β-Ga2O3 [C2/m], Ca on Ga's site next to Zr on Ga's site, charge +1, spin 1/2, on the Ga site with 6 O at a mean 2.00 Å and the Ga site with 6 O at a mean 2.00 Å, about C1 symmetry, nucleus: Ga with 6 O at 1.94 to 2.08 Å, 4.35 Å from the atom with the most spin / DD-PBE0 on HSE06 geometries / ⁶⁹Ga quadrupole coupling constant 12.0 MHz / integrated spin magnetization in the atom's Voronoi volume 0.000 electrons